First-principles data

Task: estimate the optB86b-vdW result for Ba4 Bi3 Zn3 [No. 8].
Answer: density of states within about 0.4 eV of the Fermi level 0.577 states/eV per atom

Task: estimate the PBEsol result for Ir1 V1 [No. 12].
Answer: density of states within about 0.4 eV of the Fermi level 1.068 states/eV per atom

Task: estimate the rev-vdW-DF2 result for Cu2 V1 [No. 63] (at the lattice parameters of VAu2).
Answer: density of states within about 0.4 eV of the Fermi level 1.002 states/eV per atom and largest spin moment on one atom 2.081 μB

Task: estimate the BEEF-vdW result for Nb10 Pb1 Sn1 [No. 12] (-0.75% [100] uniaxial strain).
Answer: density of states within about 0.4 eV of the Fermi level 0.870 states/eV per atom, energy relative to the unstrained cell 0.494 meV/atom and uniaxial stress, positive in tension -1.043 GPa

Task: estimate the rVV10 result for Au1 P1 Se2 [No. 1].
Answer: density of states within about 0.4 eV of the Fermi level 0.279 states/eV per atom and highest zone-centre vibration of the computed cell 438.1 cm⁻¹

Task: estimate the LDA result for TaNi6Si4 [P-6m2].
Answer: density of states within about 0.4 eV of the Fermi level 0.459 states/eV per atom

Task: estimate the r2SCAN result for Co3 Ni1 Pd2 Pt2 [No. 12].
Answer: density of states within about 0.4 eV of the Fermi level 0.800 states/eV per atom, spin polarisation near the Fermi level -63.89 %, highest zone-centre vibration of the computed cell 257.0 cm⁻¹ and largest spin moment on one atom 2.233 μB

Task: estimate the r2SCAN result for Au3 Cr2 Ni1 Pd2 [No. 69].
Answer: density of states within about 0.4 eV of the Fermi level 0.762 states/eV per atom, spin polarisation near the Fermi level 77.83 %, shear modulus (Hill average) 56.28 GPa, Young's modulus (Hill average) 150.4 GPa, highest zone-centre vibration of the computed cell 225.5 cm⁻¹ and largest spin moment on one atom 3.736 μB